First-principles data

Q: What does r2SCAN meta-GGA give for rock salt Zn0.67Mg0.33O with Be on 16.7% of the cation sites (stress-free, one quasi-random Zn24Mg16Be8O48 cell) (remark: the same calculation in HSE06 missed its lab check)?
A: The calculated band gap (counting any defect levels) is 2.55 eV.

Q: What does PBE0-D3(BJ)//ωB97X-D3(BJ) give for the H-loss channel forming C₂H⁻ in DEA to gaseous C₂H₂ (parent molecule: acetylene) (remark: not checked against measurements)?
A: The thermochemical threshold energy at 0 K is 2.70 eV.

Task: estimate the r2SCAN meta-GGA result for diffusion of the Ti self-interstitial along the (131) twin boundary in C54 TiSi2 (lattice parameters labelled so that a < b < c) (remark: not checked against measurements).
Answer: segregation energy from the same defect in bulk TiSi2 (negative if bound) -1.17 eV

Task: estimate the DFT (PBEsol) result for aluminum atoms randomly occupying iridium lattice sites in Ir [Fm3̄m, No. 225] (defect-to-lattice-site ratio 12.0:100).
Answer: density of states at the Fermi level 0.84 states/(eV atom)

Q: What does HSE06 hybrid DFT give for Mo on Y's site in cubic Y2O3 [Ia-3] (on the 8a site with 6 O neighbours at a mean 2.28 Å)?
A: The distance from the Mo atom to its nearest neighbour, O (charge +3) is 1.93 Å, the displacement of the Mo atom from the lattice site (charge +3) is 0.00 Å, the distance from the Mo atom to its nearest neighbour, O (charge +2) is 2.00 Å, the displacement of the Mo atom from the lattice site (charge +2) is 0.00 Å, the distance from the Mo atom to its nearest neighbour, O (charge +1) is 2.06 Å and the displacement of the Mo atom from the lattice site (charge +1) is 0.00 Å.

Task: estimate the PBEsol at r2SCAN's lattice result for the complex formed by a C substitutional on O and a Cu interstitial (C_O–Cuᵢ) in α-quartz SiO₂ [P3₂21, No. 154] (charge state 0, C1 symmetry).
Answer: mean distance from C to 2 Si neighbours (for the defect's C) 1.765 Å

Task: estimate the HSE06 on r2SCAN geometries result for an O atom (bonded to 1 In and 3 Zn; 2.51 Å from the defect) at an O vacancy (charge 0; the missing O was bonded to 2 In and 3 Zn; nearest metals Zn at 2.0 Å, In at 2.0 Å, Zn at 2.1 Å, In at 2.2 Å and Zn at 2.5 Å) in amorphous In-Zn-O with In:Zn = 1:2 (remark: such values missed their lab check; a learned potential made the glass; it may ionize in a larger cell).
Answer: quadrupole coupling C_Q of ¹⁷O -1.90 MHz

Task: estimate the DD-r2SCAN result for a N substitutional on O (NO) in monoclinic HfO₂ (oxygen site having 3 hafnium neighbours, mean distance 2.08 Å, excess of spin-up over spin-down worth 0 μB at charge +3 and 1 μB at charge +2, charge +2 relaxed to a metastable form) (remark: one charge is never the lowest (negative U); a lower electronic state was found; the host also self-traps holes; such values missed their lab check).
Answer: vertical photoionization energy (hole release from charge +3) 5.92 eV